We ran HSE06 on Li replacing Ga neighboring a Li interstitial defect in gallium nitride (charge +1, spin 1, about Cs symmetry, nucleus: Li with 3 N at 1.96 to 2.04 Å, 1 Li at 2.09 Å and 4 Ga at 2.43 to 2.63 Å, part of the defect, 1.96 Å from the atom with the most spin) and found that its contact hyperfine coupling to the lithium-7 nucleus is 5.11 MHz, its ⁷Li dipolar hyperfine coupling T (A∥ = a_iso + 2T) is 2.03 MHz, its ⁷Li quadrupolar coupling constant C_Q is -0.27 MHz, its η is 0.19, its ∫(ρ↑ − ρ↓) dV over the atom's Voronoi cell is 0.031 electrons and its s-orbital spin population in the atom's PAW sphere is 0.001 electrons.

When the reaction SiH4* + F* → SiH3* + HF* on Ru/Si-terminated CsCl-type RuSi(110) precovered with 12.3 F per nm² (0.97 nm² cell) is calculated with rev-vdW-DF2 (remark: this method missed its lab check on clean surfaces' barriers; the layer has a lower arrangement that the search missed; the surface itself rearranges; the layer rearranges into a lower form than its reference; may include a further rebuilding of the surface; it binds differently on the clean surface), the TS energy shift, covered minus clean surface, gas-referenced is 1.85 eV.

We ran r2SCAN on an O atom (bonded to 1 In, 1 Ga and 1 Zn; 3.40 Å from the defect) at interstitial H (charge +1; as a hydroxyl; nearest metals Zn at 2.4 Å, Ga at 2.4 Å, In at 2.6 Å, In at 2.6 Å and In at 2.7 Å) in amorphous 1:2:1 indium-gallium-zinc oxide (remark: not checked against measurements; a learned potential made the glass; without the cell's charged background, about 0.2 eV higher per unit of positive charge; with the core hole its sign may differ) and found that its ΔE_B(O 1s, initial state) with respect to the pristine-film O average is -0.29 eV and its initial-state chemical shift of the O 1s XPS binding energy from the same atom's defect-free value is -0.02 eV.

We ran r2SCAN+rVV10 on 4H-SiC(11-20), clean before adsorbing 7.5 O nm⁻² (1.07 nm² cell) (remark: a rebuilt layer, which a real surface needn't reach) and found that its mean Bader charge before the modification, lifted surface Si bonded to 3 O of the added atoms is 2.75 e, its mean Bader charge after the modification, lifted surface Si bonded to 3 O of the added atoms is 3.23 e, its Si–C bond length before modification, averaged over the intact back bonds of raised surface Si bonded to 3 added O is 1.749 Å and its avg. Si–C backbond length, post-modification (intact bonds only, raised surface Si with 3 added O attached) is 1.860 Å.

We ran TASK on r2SCAN geometries on ZnO (P63mc) with P on 2.78% of the Zn sites (1.2×10²¹ cm⁻³) (periodic array of neutral dopants, at the undoped r2SCAN lattice, site symmetry m, no spin-orbit coupling) (remark: not checked against measurements; another form is close in energy, and other methods may prefer it) and found that its Fermi level position above the CBM is 0.960 eV.

We ran dielectric-dependent r2SCAN hybrid on r2SCAN geometries on Si-site Se at a perfect (undissociated) screw dislocation in silicon (space group Fd-3m) (Burgers vector 1/2⟨110⟩, line along ⟨110⟩, core structure: glide set, reconstructed with a double period, one defect per 15.4 Å of line) (remark: the same calculation in r2SCAN missed its lab check; the clean core has a lower form, which was corrected for) and found that its binding energy to the dislocation in charge state +1 (positive = attractive) is 1.08 eV.

We ran r2SCAN-D4/SMD//B3LYP-D4 with no outer waters on the aqueous conversion of [Zr(C3H7NO2)(OH)4(H2O)] (distorted octahedral, singlet, ligand bound by 1 carboxyl O, protonated at amine N) to [Zr(C3H6NO2)(OH)3(H2O)2] (capped octahedral, singlet, ligand bound by 1 amine N and 1 carboxyl O) (balanced by liquid water; ligand, in any protonation state: β-alaninate) (remark: not checked against measurements) and found that its standard Gibbs free energy change at 25 °C is 20.4 kJ mol⁻¹.

When gaseous MoO2(SiHBrCl)Br is calculated with ωB97X-D3(BJ) (remark: a species has a lower, rearranged form), the net dipole moment is 0.85 D.

When an O atom (bonded to 4 In; to 3 In and 1 Ga without the defect; 3.07 Å from the defect) at an O vacancy with one H 2.3 Å away (charge -1; as H on metal; the missing O was bonded to 4 In; the metals nearest to the vacant site are Ga at 1.6 Å, In at 2.2 Å, In at 2.3 Å, In at 2.6 Å and In at 3.7 Å) in amorphous ternary oxide containing indium and gallium in a mole ratio of 3 to 1 is calculated with LAK on r2SCAN geometries (remark: such values missed their lab check; a learned potential made the glass; it may ionize in a larger cell; metals trap two of the electrons, and in HSE06 such forms are almost never as stable as charge +1; the sign means little, as η is near 1), the NQCC C_Q for ¹⁷O is 2.82 MHz.

When an ordered monolayer of the sulfonic acid C4H10O3S (R-SO3H → RSO3* + H*, R = butyl, H* on a surface anion) on bare tetragonal SrTiO3(001), SrO-ended (2.2 molecules per nm², 2 per cell) is calculated with rev-vdW-DF2 (remark: this kind of calculation missed its lab check; such changes were mostly too negative), the coating-induced work function change Δφ from the vacuum level shift under flat-band conditions is 1.16 eV.

We ran LAK on r2SCAN+rVV10 geometries on γ-InSe (R3m) doped with Cd on 6.25% of the In sites (1.1×10²¹ cm⁻³) (bulk layered crystal, periodic array of neutral dopants, site beside 3 Se and 1 In (in its layer's lower half, along z), at the undoped r2SCAN+rVV10 lattice, site symmetry 3m, no spin-orbit coupling) (remark: not checked against measurements; another form is close in energy, and other methods may prefer it) and found that its CBM weight on Cd is 1.0 % and its conduction band edge spin splitting (minority minus majority) is 0.015 eV.

When Cd on Ca's site next to a vacancy of Ca in CaF2 (space group Fm-3m) (in the lowest form on its migration path) is calculated with r2SCAN (remark: a rival form or path lies close; not checked against measurements), the lowest principal value of the elastic dipole tensor for q = -2, E_F = E_VBM (positive = expansive) is 8.7 eV, the middle principal elastic dipole moment at charge -2, Fermi level at VBM (sign convention: positive expands the crystal) is 8.8 eV and the largest elastic dipole eigenvalue at charge -2, Fermi energy at the valence-band maximum (positive if the lattice expands) is 8.8 eV.

When Ge-doped Σ9 (221)[1-10] symmetric tilt grain boundary in bcc Mo (most stable interstitial site, one solute atom per 0.89 nm²) is calculated with r2SCAN (remark: this method missed its lab check), the energy of the segregated solute minus that of the solute on a substitutional site in bulk Mo is -0.87 eV.

When C replacing P neighboring C replacing P in indium phosphide (charge +2, atom: In with 1 C at 2.32 Å, 2 P at 2.62 Å and 1 In at 3.05 Å, 1.9 Å from the defect) is calculated with PBEsol ΔSCF on r2SCAN geometries (remark: such values missed their lab check, which had only other elements; one k-point can split like atoms by about 0.3 eV), the In 3d core-electron binding energy shift (ΔCEBE) relative to the pristine lattice is 0.50 eV.

We ran HSE06-D3(BJ)//r2SCAN+rVV10 on the etch step (*C)2(*CH)CH + HF(g) + HF(g) → (*C)2(*CH)CF + HF(g) + H2(g) (HF replacing H, with a second HF as the proton's relay) on mono-H-terminated diamond(100)-(2×1) with one H per dimer atom (1.01 nm² cell) (remark: its k-points omit Γ, so the gap may be too wide) and found that its calculated initial thin-slab band gap including surface states is 4.62 eV, its energy of the highest occupied state of the initial slab, referenced to vacuum is -5.11 eV, its E_LUMO (slab, before reaction, vs. vacuum) is -0.49 eV, its calculated E_g (thin slab with surface states, after the step, any gaseous product desorbed) is 4.62 eV, its vacuum-aligned highest occupied level of the product slab, free of gaseous products is -5.44 eV and its lowest unoccupied energy level of the slab relative to vacuum after the reaction step and removal of any gaseous product is -0.82 eV.

When extra O atom at an interstitial site near the amorphous HfO2/amorphous In2O3 interface (2.5 Å into the amorphous HfO2 from interface 1, bonded to 2 Hf + 1 O at charge +2, bonded to 3 Hf at charge -2) is calculated with HSE06 (remark: one site in one model; a metastable level; its depth differs with its charge; this method missed its lab check; includes rebonding), the mass-weighted structural difference between the equilibrium geometries in charge states +2 and +1 is 19.3 amu^½ Å.

We ran r2SCAN molecular dynamics on the recoil ejection of HCl from the surface of rearranged form of amorphous Al2O3 with OH, then modified (added HCl: 7.2 per nm²) (kick along the outward normal to the group HCl as a whole, which has no covalent bonds to the surface and whose Cl is outermost, 1.11 nm² cell at 0 K) (remark: not checked against measurements; may be off, as the trajectory didn't conserve energy well; a learned potential made the glass) and found that its threshold recoil energy E_th is 0.318 eV and its ratio of threshold recoil energy to frozen-atom removal energy is 0.87.

We ran PBE0-D3(BJ)/SMD//B3LYP-D4 on the aqueous cleavage of the Ga-O bond of Ga(OH)2(H2O)-OSn(OH)3 (a cluster model of an oxide of In, Ga, Zn or Sn, such as IGZO or ITO) by acid hydrolysis with H3O⁺ (3 further explicit waters, etchant at 1 mol/L, hydrolysis) (remark: this method missed its lab check; a structure keeps a stray imaginary mode; the metal has fewer neighbors than in many solids, so may react far more easily than its film; the metal may hold too few waters; ωB97M-V's barriers on metals are below measured ones; forms with a further bridge, which can be much lower, were left out) and found that its Gibbs free energy barrier at 25 °C (largest rise from the reactants or any preceding minimum) is 49.6 kJ mol⁻¹ and its log10 of the reaction rate per bond in 1/s from the Eyring equation at 25 °C with 1 M etchant is 4.1.

When the reaction Hf(MeCp)2(NH3)* → Hf(MeCp)2(NH2)* + H* on Hf/N-terminated HfN(100) is calculated with rev-vdW-DF2, the transition-state N–H bond length for the bond being broken is 1.32 Å, the ν‡ (magnitude of the imaginary frequency, fixed slab) is 1260 cm-1, the Q_ads^TS (Bader, net) is -0.15 e and the zero-point energy correction to the forward activation energy is -0.09 eV.

When an O vacancy near the interface of Hf0.5Zr0.5O2/SiO2 on the Si(001) substrate (2.7 Å into the amorphous Hf0.5Zr0.5O2 from interface 2, the first interface of SiO2 with Hf0.5Zr0.5O2, at a site bonded to 1 Hf + 2 Zr) is calculated with HSE06 (remark: one site in one model; shallow levels aren't counted; includes a wider rearrangement of the stack; a lower structure may be missing), the energetically favored charge state with E_F at the VBM of silicon is 2 e and the most stable charge state for a Fermi level at the Si conduction-band edge is 0.00 e.

We ran HSE06+D3(BJ)//r2SCAN+rVV10 on Zr single adatom on anatase TiO2 (101), no adsorbates (remark: the same calculation in r2SCAN+rVV10 missed its lab check on metal adatoms; the adatom is metastable, as it's lower once it enters or rearranges the surface; the program warned about an electronic state) and found that its adatom adsorption energy, E_ads = E(slab+atom) − E(slab) − E(atom) is -5.618 eV.

We ran PBEsol on wurtzite AlN doped with Y (16.7% of all cation sites), with the dopants restricted to alternating c-planes (stress-free, Al40Y8N48 cell, uniform polarization reversal through the layered hexagonal structure) (remark: the same calculation in r2SCAN+rVV10 missed its lab check; real films switch at far lower fields) and found that its homogeneous-switching coercive field from the path's steepest slope, forward is 25.4 MV/cm and its backward intrinsic coercive field (maximum-slope estimate from the switching path) is 25.5 MV/cm.

We ran HSE06 on Pt migration by the interstitial mechanism in ZrSiO4 (space group I41/amd) (path: the lowest for long-range travel along one line, charge 0) (remark: a rival form or path lies close; not checked against measurements) and found that its volume of migration, defined as +∂E_m/∂p is 1.9 Å3, its slope of migration energy vs. tensile biaxial strain in the (001) plane is -64 meV/%, its min. dE_m/dε over orientations (uniaxial stress ∥ [100], tensile ε > 0) is -43 meV/% and its upper limit over orientations of the slope of hopping barrier versus tensile strain, uniaxial loading along [100] is -18 meV/%.

We ran LAK on r2SCAN geometries on an O atom (bonded to 4 In at 2.16 to 2.32 Å) in amorphous 3:2:1 indium-gallium-zinc oxide (defect-free, quenched sample 8) (remark: such values missed their lab check; a learned potential made the glass; the sign means little, as η is near 1) and found that its NQCC C_Q for ¹⁷O is -2.61 MHz.

We ran r2SCAN on Zn at the Σ13 (510)[001] symmetric tilt grain boundary in fcc Cu (one solute atom per 0.98 nm²) (remark: only its sign was checked against measurements) and found that its Rice-Wang ΔW_sep per solute, most favorable free-surface site on either side of the fracture (< 0 embrittling) is -0.12 eV and its work of separation with solute minus that without, per area (solute at the most stable site of either fracture surface) is -0.02 J/m².

We ran RPBE//rev-vdW-DF2 on the reaction SiICH3* → SiCH3* + I* on Mo/Si-terminated tetragonal MoSi2(110) (remark: not checked against measurements) and found that its Δ_rE for separately adsorbed species is -0.59 eV.

When the reaction Ge2H5* + H* → GeH2* + GeH4(g) (elimination from an adsorbed fragment; the group's GeH3 leaves with the other site's H, and its Ge atom bonds to that site) at the two atoms of one dimer (Ge-Ge2H5 and Ge-H) on otherwise H-terminated Si(001)-(2×1) (2.36 nm² cell) is calculated with HSE06-D3(BJ)//r2SCAN+rVV10 (remark: not checked against measurements; other bonds change too), the E(separated products) − E(initial state) is 1.71 eV, the energy change to the adsorbed products, before desorption is 1.38 eV and the desorption energy of the gas-phase product is 0.34 eV.

When antiparallel bilayer PbCl2 (CdI2 structure) in AbC AcB stacking (sites lettered from the bottom, anions in capitals) is calculated with r2SCAN+rVV10 (remark: not checked against measurements), the vacuum-aligned VBM at K (upper-side vacuum) is -7.585 eV, the VBM weight on layer 1 from the bottom is 2 %, the VBM weight on layer 2 from the bottom is 98 %, the E_C(Γ) − E_vac,top is -4.228 eV, the layer-resolved CBM weight (layer 1, numbered bottom to top) is 89 % and the layer-resolved CBM weight (layer 2, numbered bottom to top) is 11 %.

We ran RPBE ΔSCF on r2SCAN+rVV10 geometries on a W atom (in Cl4W; bonded to 4 Cl, and to 3 Ru of the surface) of reacted WCl6 (split into Cl4W (on Ru) and 2 × Cl (on Ru)) on bare Ru(0001) (coverage 0.99 per nm²) (remark: not checked against measurements; other products may be lower; less sure for a transition metal in a compound) and found that its E_B(W 4f7/2) + Φ(adsorbate-free surface) − E_B(W 4f7/2 of W bonded to 6 Cl in gas-phase WCl6) is -5.62 eV.

When Si–O bond scission by water in the low-k SiOCH cluster model Si(CH3)(OH)2–OSiH3 under aqueous conditions (1 further explicit water, in pure water, an alternative to the lowest path found, associative path) is calculated with DLPNO-CCSD(T)/CBS//B3LYP-D4 plus ωB97M-V/SMD solvation (remark: this method missed its lab check), the Gibbs free energy barrier at 25 °C (largest rise from the reactants or any preceding minimum) is 137.9 kJ mol⁻¹.

We ran r2SCAN on an extra Co atom in amorphous SiOₓ with x = 1.75 (mean over cells' lowest sites) (remark: not checked against measurements; the glass is a bond-switching model; charge or spin leaves the guest in some cells; inside a band) and found that its (3+/2+) triple donor level above the valence band is -1.02 eV.

When gaseous Cr(C6H6)(CO)3 (name: (benzene)tricarbonylchromium) is calculated with binary-encounter-Bethe (BEB) theory on G0W0 levels//ωB97X-D3(BJ) (remark: not checked against measurements), the total electron ionization cross section at 50 eV is 25.3 Å², the total electron ionization cross section at 70 eV is 27.4 Å², the total electron ionization cross section at 100 eV is 27.3 Å², the total electron ionization cross section at 200 eV is 22.7 Å², the total electron ionization cross section at 500 eV is 13.8 Å² and the total electron ionization cross section at 1000 eV is 8.52 Å².